Simulation summary

Ta36InSi17C18 [R3m], (01-12) surface by r²SCAN => E$_{surf}$ 2.4 J m⁻²
tetragonal Ga$_6$La(201) surface [P4/nbm, No. 125] by r²SCAN => E$_{surf}$ 0.7 J m⁻²
cubic Al$_4$GePd$_8$Zn$_3$(211) surface [Pm$\bar{3}$m, No. 221] by r²SCAN => E$_{surf}$ 1.4 J m⁻²
Li3MgNbO5 [P-1], (10-1) surface by r²SCAN => E$_{surf}$ 1.1 J m⁻²
tetragonal CuMnSe$_2$(111) surface [I$\bar{4}$2d, No. 122] by r²SCAN => E$_{surf}$ 0.5 J m⁻²
tetragonal N$_4$Sr$_2$TiZr(101) surface [P4/nmm, No. 129] by r²SCAN => E$_{surf}$ 1.2 J m⁻²
orthorhombic CuFe$_2$HfInSb$_2$Ta$_2$(031) surface [Imm2, No. 44], without spin polarization by r²SCAN (remark: may be polar) => E$_{surf}$ 1.9 J m⁻²
tetragonal Cu$_2$O$_4$Tl(211) surface [I4$_1$/a, No. 88] by r2SCAN+U+rVV10 => E$_{surf}$ 1.3 J m⁻²
rhombohedral Bi$_3$Te$_4$(0001) surface [R$\bar{3}$m, No. 166] by r2SCAN+rVV10 => E$_{surf}$ 0.2 J m⁻²
Bi6Al5IrTe6O36 [P321], (10-11) surface by r²SCAN (remark: may be polar) => E$_{surf}$ 1.1 J m⁻²
trigonal AlNa$_3$O$_2$(0001) surface [P$\bar{3}$m1, No. 164] by r²SCAN => E$_{surf}$ 0.3 J m⁻²
cubic Cu$_2$NiSi(110) surface [F$\bar{4}$3m, No. 216], without spin polarization by r²SCAN => E$_{surf}$ 1.5 J m⁻²